Calculated properties

Within r2SCAN+rVV10, Cs2Pm2HfTe6 (C2/m) (remark: 4f levels left out) is found to have a theoretical VBM–CBM gap of 1.15 eV.

Am4S7 (#111) was studied in r2SCAN, where its mean Bader charge on americium atoms equals 1.71 e and its mean Bader charge on sulfur atoms equals -0.98 e.

Within r2SCAN, CrSbTe (P213) is found to have an average QTAIM atomic volume of Cr of 13.3 Å3, an average QTAIM atomic volume of Sb of 29.5 Å3 and an average QTAIM atomic volume of Te of 31.5 Å3.

Within r2SCAN+rVV10, La4AsP2 (#63) is found to have a NN La–P separation of 2.86 Å and a NN La–As separation of 3.02 Å.

Within r2SCAN, Nb15Ta (#65) is found to have a shear modulus of 26.0 GPa, a Young's modulus of elasticity of 74.2 GPa, a ν of 0.43, a crystallographic density Dx of 9.07 g/cm^3, a B of 177 GPa and a universal anisotropy of 3.1.

Within HSE06, Tc2NiBa4O12 (#166) is found to have a largest magnitude of the magnetisation integrated over one Ni-centred atomic sphere of 1.74 Bohr magnetons.

Within r2SCAN+rVV10 shifted to the HSE06 gap, HgSrTl2Br6 (#146) is found to have a long-wavelength refractive index of 2.01, an ε∞ of 4.04, an index of refraction at 589 nm of 2.09, a long-wavelength Δn of 0.050, a birefringence at 589 nm of 0.057 and an Abbe number Vd of 16.

Y2Si9B36C (#8) was studied in r2SCAN, where its E(VB) − E(VB−1) equals 0.28 eV.

Within r2SCAN, Ni2BaS3 (#63) is found to have an electron effective mass of 3.70 m0.

CoWNb (#70) was studied in r2SCAN, where its electric field gradient Vzz at Nb equals 7.00 ×10²¹ V/m², its EFG asymmetry parameter η at the Nb site equals 0.62, its magnitude of the Nb quadrupole coupling constant equals 54.2 MHz, its highest zero-field quadrupole resonance frequency of the Nb nuclei equals 8.74 MHz, its electric field gradient Vzz at W equals -13.7 ×10²¹ V/m² and its EFG asymmetry parameter η at the W site equals 0.74.

Zr2BiO2 (#139) was studied in r2SCAN, where its average QTAIM atomic volume of Bi equals 32.3 Å3, its average QTAIM atomic volume of Zr equals 13.2 Å3 and its average QTAIM atomic volume of O equals 11.3 Å3.

Ni2SrSi (#194) was studied in r2SCAN, where its ωp equals 5.41 eV, its Fermi-surface rms average of vF equals 6.10 ×10⁵ m/s, its ρ·λ equals 10.7 ×10⁻¹⁶ Ω m², its lowest plasma frequency ωp equals 1.49 eV, its maximum plasma frequency equals 6.54 eV and its ρ × λ (best axis) equals 7.40 ×10⁻¹⁶ Ω m².

La2MgPd3Ga4 (P-4m2) was studied in r2SCAN, where its density of electronic states at εF equals 0.61 per eV per atom.

Ni3SiS4 (#5) was studied in r2SCAN, where its average QTAIM atomic volume of Ni equals 12.7 Å3, its average QTAIM atomic volume of Si equals 6.3 Å3 and its average QTAIM atomic volume of S equals 22.2 Å3.

Within r2SCAN, SnCuHf4C2 (#187) is found to have an interband imaginary permittivity ε″ at 3 eV of 13 and an interband imaginary permittivity ε″ at 5 eV of 10.

Within r2SCAN shifted to the HSE06 gap, Zn2ScO6P (#15) is found to have a long-wavelength refractive index of 1.81, an ε∞ of 3.29, an index of refraction at 589 nm of 1.84, a long-wavelength Δn of 0.037, a birefringence at 589 nm of 0.040 and an Abbe number Vd of 43.

Within r2SCAN, CaZn3O4 (Amm2) is found to have an average QTAIM atomic volume of Ca of 11.0 Å3, an average QTAIM atomic volume of Zn of 11.1 Å3 and an average QTAIM atomic volume of O of 13.9 Å3.

Within r2SCAN shifted to the HSE06 gap, TiGeO4 (#65) is found to have an a-axis refractive index at 589 nm of 2.22, a refractive index along the b axis at 589 nm of 2.21 and a refractive index at 589 nm for light polarized along c of 2.38.

Within r2SCAN, LiTl3Mo2O8 (P63mc) is found to have an electric field gradient Vzz at Li of 0.034 ×10²¹ V/m², an EFG asymmetry parameter η at the Li site of 0.00, a magnitude of the Li quadrupole coupling constant of 0.033 MHz and a highest zero-field quadrupole resonance frequency of the Li nuclei of 0.017 MHz.

Within r2SCAN+U+rVV10, Rb3Cd2CrCl9 (C2/m) is found to have a θCW of 17 K.

Fe3Sr8N8 (#12) was studied in r2SCAN, where its N_4d(EF) of Sr in states/(eV·Sr atom) equals 0.16, its N_3d(EF) of Fe in states/(eV·Fe atom) equals 0.36 and its N_2p(EF) of N in states/(eV·N atom) equals 0.12.

Ac3I2O10 (#139) was studied in r2SCAN, where its ωp equals 0.71 eV, its Fermi-surface rms average of vF equals 1.55 ×10⁵ m/s, its ρ·λ equals 155 ×10⁻¹⁶ Ω m², its lowest plasma frequency ωp equals 0.63 eV, its maximum plasma frequency equals 0.76 eV and its ρ × λ (best axis) equals 130 ×10⁻¹⁶ Ω m².

Within r2SCAN+U+rVV10, Cs2SrCrCl6 (I4/mmm) is found to have a splitting between the top valence band and the next same-spin band of 1.07 eV.

Ga6Ag5Mg (#12) was studied in r2SCAN, where its interband imaginary permittivity ε″ at 0.5 eV equals 138, its interband imaginary permittivity ε″ at 0.75 eV equals 54, its interband imaginary permittivity ε″ at 1 eV equals 35, its interband imaginary permittivity ε″ at 1.25 eV equals 26, its interband imaginary permittivity ε″ at 1.5 eV equals 23 and its interband imaginary permittivity ε″ at 2 eV equals 14.

Within r2SCAN, Bi2BaF11 (#72) is found to have an electric field gradient Vzz at Ba of -2.50 ×10²¹ V/m², an EFG asymmetry parameter η at the Ba site of 0.98, a magnitude of the Ba quadrupole coupling constant of 14.3 MHz, a highest zero-field quadrupole resonance frequency of the Ba nuclei of 8.22 MHz, an electric field gradient Vzz at Bi of 30.1 ×10²¹ V/m² and an EFG asymmetry parameter η at the Bi site of 0.10.

Within r2SCAN, V5TiSb2 (#115) is found to have a ΔEf of -0.28 eV atom⁻¹.

BiMgSr2P (#36) was studied in r2SCAN shifted to the HSE06 gap + SOC, where its long-wavelength refractive index equals 2.94, its ε∞ equals 8.66, its index of refraction at 589 nm equals 3.68, its long-wavelength Δn equals 0.095, its birefringence at 589 nm equals 0.254 and its direct-transition absorption onset at α = 1 × 10⁴ cm⁻¹ equals 1.61 eV.

CsLaIn2Br6 (R3) was studied in r2SCAN+rVV10 shifted to the HSE06 gap, where its no(589 nm) equals 2.02 and its refractive index at 589 nm for light polarized along c equals 1.99.

Within r2SCAN, Ti3CuLa2Ca2O12 (#123) is found to have an E above hull of 62 meV atom⁻¹, a cohesive energy of 6.41 eV atom⁻¹ and a crystallographic density Dx of 5.10 g/cm^3.

Pu2CuRbSe4 (#63) was studied in r2SCAN+rVV10 shifted to the HSE06 gap, where its a-axis refractive index at 589 nm equals 2.80, its refractive index along the b axis at 589 nm equals 2.66 and its refractive index at 589 nm for light polarized along c equals 2.87.

C10H10Br2Cl4CuN2 (#2) was studied in r2SCAN+rVV10, where its E above hull equals 218 meV atom⁻¹, its cohesive energy equals 4.43 eV atom⁻¹ and its crystallographic density Dx equals 2.22 g/cm^3.

Within r2SCAN, AlZnMg14 (#123) is found to have a Zn 3d PDOS per atom integrated over occupied states of 10, a band center ε_3d − EF of occupied Zn states of -7.39 eV, an Al 3p PDOS per atom integrated over occupied states of 3.7 and a band center ε_3p − EF of occupied Al states of -2.58 eV.